Computed values

## NiAgAl3 (R3m, rhombohedral), (11-20) surface, film 4.2 angstroms in thickness
DFT-PBEsol results
work function: 4.4 eV

## Zr5Ru4Cu (P4/mmm, tetragonal), (101) surface, film 12.6 angstroms in thickness
DFT-PBEsol results
work function: 3.8 eV

## TiMoN (I41md, tetragonal), (110) surface, film 5.9 angstroms in thickness
DFT (LDA) results
work function: 3.8 eV

## UIrSi3 (I4mm, tetragonal), (100) surface, film 4.1 angstroms in thickness
DFT-PBEsol results
work function: 4.5 eV

## Ni2SnSb (Pmmn, orthorhombic), (001) surface, film 13.5 angstroms in thickness
MS1 results
work function: 4.4 eV

## ScTiSi (P4/nmm, tetragonal), (001) surface, film 14.3 angstroms in thickness
DFT-r2SCAN results
work function: 3.1 eV

## Fe5Ir4 (I4/mmm), (100) surface, 7.8 Å film
DFT-PBEsol results
work function: 4.7 eV

## Ta3Zn2N (P4132, cubic), (001) surface, film 3.5 angstroms in thickness
r2SCAN+rVV10 results
remark: doubtful: the k-mesh, or the interpolation on it, may be too coarse
work function: 4.0 eV

## TiW (Cmme), (010) surface, 6.8 Å film
TASK results
work function: 4.4 eV

## VPd2Au (R3m, rhombohedral), (11-20) surface, film 8.3 angstroms in thickness
DFT-HSE06 results
work function: 4.4 eV

## TaW2MoP4 (P-6m2, hexagonal), (11-20) surface, film 6.5 angstroms in thickness
optB88-vdW results
work function: 4.8 eV

## Mo2Ru3Ni (P3m1, trigonal), (11-20) surface, film 4.1 angstroms in thickness
r2SCAN+rVV10 results
work function: 4.3 eV